Calculated properties

Calculations on La4Y3ScS8 [R-3m] with r²SCAN yield an interband ε2 at 0.5 eV of 43, an interband ε2 at 0.75 eV of 9.7, an interband ε2 at 1 eV of 4.0, an interband ε2 at 1.25 eV of 2.6, an interband ε2 at 1.5 eV of 2.0 and an interband ε2 at 2 eV of 1.9.
With r2SCAN+rVV10, we obtain for Sr3CaIr [C2/c] a Sr-4d N(EF) per eV per Sr atom of 0.53, a Ca-3d N(EF) per eV per Ca atom of 0.29 and an Ir-5d N(EF) per eV per Ir atom of 0.16.
With r2SCAN+U shifted to the HSE06 gap, we obtain for RbCaUBr6 [P-31c] a static refractive index n(0) of 1.70, an electronic dielectric constant of 2.90, an index of refraction n for 589 nm light of 1.74, a long-wavelength Δn of 0.019, a Δn(589 nm) of 0.022 and a νd of 22.
Calculations on K6O(PO4)Cl [F-43m] with r2SCAN shifted to the HSE06 gap yield a static refractive index n(0) of 1.54, an electronic dielectric constant of 2.38, an index of refraction n for 589 nm light of 1.57, a νd of 24, a threshold energy for direct absorption of 1 per micrometer of 3.33 eV and a computed absorption onset energy minus bandgap of 0.07 eV.
Calculations on La2Pd5Cu2In [P4/mbm] with r²SCAN yield a spectral width of the indefinite-permittivity range of 0.00 eV and an average interband contribution to Im(ε) in the 800–2500 nm range of 35.
With r²SCAN, we obtain for CrAl3 [Pm-3m] a number of 3d electrons per chromium atom in filled states of 5.3, an EF-referenced center of mass of the occupied Cr 3d partial DOS of -2.17 eV, a number of 3p electrons per aluminum atom in filled states of 2.2 and an EF-referenced center of mass of the occupied Al 3p partial DOS of -4.33 eV.
Calculations on Sr2RhIr3Si4 [P-4m2] with r²SCAN yield an unscreened Drude plasma frequency ħω_p of 4.04 eV, a smallest principal Drude plasma energy ħω_p of 2.04 eV, a lowest plasmon energy ħω_pl of 17.02 eV, a plasmonic FOM (−Re ε/Im ε) at 633 nm of 0.49, a solar absorptivity of the opaque material of 40 % and a visible light transmission (VLT) through a 10 nm film of 34 %.
Calculations on Ni2Cu8Au [C2/m] with r²SCAN yield a cell volume per atom of 11.8 Å³/atom.
When K2Ti(IO3)6 (R-3) is measured, the density is 4.69 g/cm³ (calculated from X-ray cell, X-ray diffraction). Calculations on K2Ti(IO3)6 [R-3] with r²SCAN yield a convex hull distance ΔE_hull of 0.0 meV per atom, a cohesive energy of the solid of 3.31 eV atom⁻¹, a crystallographic density Dx of 4.66 g/cm3 and a ΔHf (incl. SOC) of -0.890 eV atom⁻¹.
With r²SCAN, we obtain for SrCuZn2 [R-3m] an interband ε2 at 0.5 eV of 36, an interband ε2 at 0.75 eV of 26, an interband ε2 at 1 eV of 18, an interband ε2 at 1.25 eV of 9.0, an interband ε2 at 1.5 eV of 7.7 and an interband ε2 at 2 eV of 7.6.
Calculations on CuAtO3(OH) [Pnma] with r2SCAN+U yield a convex hull distance ΔE_hull of 0.0 meV per atom, a crystallographic density Dx of 6.76 g/cm3 and a ΔHf (incl. SOC) of -0.627 eV atom⁻¹.
Calculations on Te2Se [P-3m1] with r2SCAN+rVV10 yield an interband ε2 at 3 eV of 1.5 and an interband ε2 at 5 eV of 0.41.